Simulation summary

LDA predicts that ordered Rb₀.₅K₁.₅S (P-4m2, No. 115) (remark: doubtful: it includes the strain energy of another functional's geometry) has a formation enthalpy of -1.2 eV/atom. GGA-PBEsol gives Sn₄NiPd (P4/mmm, No. 123) an elastic stiffness coefficient c33 of 128.1 GPa, an elastic stiffness coefficient c44 of 23.63 GPa, an unscreened plasma energy averaged over polarisation directions of 6.107 eV, an intraband plasma frequency ωp (E ∥ ab) of 6.155 eV, a Drude plasma frequency for light polarized along c of 6.008 eV and a product of resistivity and electron mean free path, averaged over directions of 11.99 10⁻¹⁶ Ω m². evGW@r2SCAN predicts that F (P63/m) (at 4 GPa) has a calculated lowest direct band-gap energy E_dir of 13.28 eV. LDA gives L10 FeNi (P4/mmm, No. 123) (+1.5% biaxial strain parallel to (110)) an electronic density of states near the Fermi level (within about 0.2 eV) of 0.832 states/eV per atom, a spin polarisation of the electronic states near the Fermi level of -1.92 %, a highest spin magnetic moment among all atomic sites of 2.268 Bohr magnetons, a total energy per atom referenced to zero strain of 3.826 meV per atom and an average in-plane stress (σxx + σyy)/2 (tensile > 0) of 3.744 GPa. When unstrained Fe0.5Ni0.5 (alloy, Fm-3m) is measured, the ordered moment is 2.54 μB (single crystal, for Fe, 300 K, disordered, neutron scattering).